DFT results

At the transition-state theory on HSE06-D3(BJ)//r2SCAN+rVV10 level, the etch step (*O)2GeF2 + H2O(g) → (*O)GeF2(OH) + *OH (H2O breaking the Ge-O back bond; once the site has reacted with 1 HF; Ge in place of the reacting Si atom) on (101)-oriented α-cristobalite SiO$_2$ with 4.9 single surface silanol groups per square nanometer (simulation cell of 1.63 nm²) (remark: r2SCAN+rVV10 missed its lab check on barriers) shows a log10 of the rate of crossing the barrier in s⁻¹ (from the gas at 1 Torr, per free site, 25 °C) of -2.5, a log10 of the rate of crossing the barrier in s⁻¹ (from the gas at 1 Torr, per free site, 250 °C) of -1.0, a log10 of the rate of crossing the barrier in s⁻¹ (from the gas at 1 Torr, per free site, 600 °C) of -0.1, a log10 of the rate constant of crossing the barrier in s⁻¹ (from the adsorbed state, 25 °C) of 3.1, a log10 of the rate constant of crossing the barrier in s⁻¹ (from the adsorbed state, 250 °C) of 7.2 and a log10 of the rate constant of crossing the barrier in s⁻¹ (from the adsorbed state, 600 °C) of 9.4.